First-principles data

Crystal	Symmetry	System	Theory	Result
ZrPo (10-10) surface	No. 194	13.0 Å thick film	DFT-r2SCAN	work function φ 3.64 eV
YHBrI	No. 164	ultrathin sheet, 3-layer	HISS+SOC	calculated bandgap energy 4.27 eV